Q: What does r2SCAN give for the (001) surface of Hf2Zn (space group I4/mmm) (ending in Zn over Hf)?
A: The work function Φ is 3.92 eV.

Q: What does HSE06 give for BaGeS3 (001) (space group P2_1/c) (terminated by BaS over S, from the bulk band edges)?
A: The EA is 2.13 eV.

Q: What does r²SCAN with HSE06 band edges give for a substitutional Co impurity at the Mg site in lithium niobate-type magnesium titanate (remark: further charges may be stable)?
A: The trap level E_t − E_v (2+/3+) is 0.79 eV, the trap depth E_c − E_t (2+/3+) is 4.32 eV, the trap level E_t − E_v (+/2+) is 1.42 eV, the trap depth E_c − E_t (+/2+) is 3.69 eV, the trap level E_t − E_v (0/+) is 2.54 eV and the trap depth E_c − E_t (0/+) is 2.57 eV.

Task: estimate the r²SCAN with HSE06 band edges result for a Ti antisite on the Lu site in Lu2Ti4O11 (space group C2/c) (remark: further charges may be stable).
Answer: trap level E_t − E_v (0/+) 3.81 eV, trap depth E_c − E_t (0/+) 0.99 eV, trap level E_t − E_v (−/0) 4.06 eV, trap depth E_c − E_t (−/0) 0.75 eV, trap level E_t − E_v (2−/−) 4.29 eV and trap depth E_c − E_t (2−/−) 0.51 eV